a free-standing (001) film of 6 cation layers cut from polar orthorhombic (Pca21) Hf0.5Zr0.5O2, polar axis c, Hf and Zr in alternate planes, with 1 × (O replaced by 2 F) on each face per 26 Å² cell, faces named by its polarization as cut by r2SCAN+rVV10 (remark: not checked against measurements; the film left that phase as it relaxed, and what it became depends on the search) => surface excess energy per unit area, averaged over the top and bottom surfaces and referenced to the crystal and free HF and H2O at 0 K 0.031 J/m², formation energy relative to bulk monoclinic P21/c and gas-phase HF and H2O at 0 K 48.0 meV per cation, E_vac(P+ face) − E_vac(P− face) 0.00 eV